First-principles data

NaSbTe2 in R3m; DFT (r2SCAN); directionally averaged hole effective mass (harmonic mean): 0.515 mₑ
CoVSi in #216; AM05; directionally averaged hole effective mass (harmonic mean): 0.674 mₑ; Voigt–Reuss–Hill shear modulus: 115.1 GPa; modulus of elasticity (Hill average): 291.7 GPa; second-order elastic constant C11: 353.2 GPa; second-order elastic constant C12: 136.6 GPa
Mg2ZnCdS4 in I-4; DFT (r2SCAN); directionally averaged hole effective mass (harmonic mean): 0.577 mₑ; largest normal-mode wavenumber at the simulation cell's Brillouin-zone center: 360.4 cm-1; formation energy referenced to the I-42d phases of MgZnS2 and MgCdS2: 4.101 meV/atom
ZrLi2GeN2O2 in #25; TASK (remark: doubtful); directionally averaged hole effective mass (harmonic mean): 0.815 mₑ
InSc2YN4 in #47; DFT (r2SCAN) (remark: doubtful); directionally averaged hole effective mass (harmonic mean): 0.588 mₑ
Cd3Zn3SeTe5 in #156; DFT (r2SCAN); directionally averaged hole effective mass (harmonic mean): 0.289 mₑ
TlNa2KBr2Cl2 in #10; TASK (remark: doubtful); directionally averaged hole effective mass (harmonic mean): 1.878 mₑ
WMoSe2S2 in P1; HLE17; directionally averaged hole effective mass (harmonic mean): 0.959 mₑ
ZnCaBaTe3 in #63; vdW-DF-cx; directionally averaged hole effective mass (harmonic mean): 0.339 mₑ
BiMg2SrSb in #63; r²SCAN+rVV10 (remark: doubtful); directionally averaged hole effective mass (harmonic mean): 0.304 mₑ
SnInNaF6 in #149; r²SCAN+SOC; directionally averaged hole effective mass (harmonic mean): 1.550 mₑ
AlB2P2As in Imm2; mTASK; directionally averaged hole effective mass (harmonic mean): 0.279 mₑ
SrGeSn2O6 in #44; DFT (r2SCAN) (remark: doubtful: this method may have relaxed the cell to another structure than the given one); directionally averaged hole effective mass (harmonic mean): 1.790 mₑ
ordered Ga0.5Al0.5Se in #187; rVV10; directionally averaged hole effective mass (harmonic mean): 0.237 mₑ; Voigt–Reuss–Hill shear modulus: 18.00 GPa; modulus of elasticity (Hill average): 45.42 GPa; second-order elastic constant C11: 87.98 GPa; second-order elastic constant C12: 25.23 GPa
ThLi2Cs2O4 in #12; HLE16 (remark: doubtful); directionally averaged hole effective mass (harmonic mean): 5.328 mₑ
YLi2SbTe3Se in #6; DFT (r2SCAN); directionally averaged hole effective mass (harmonic mean): 0.324 mₑ; largest normal-mode wavenumber at the simulation cell's Brillouin-zone center: 277.9 cm-1; formation energy referenced to the P2/m phases of Li2YSbTe4 and Li2YSbSe4: -8.929 meV/atom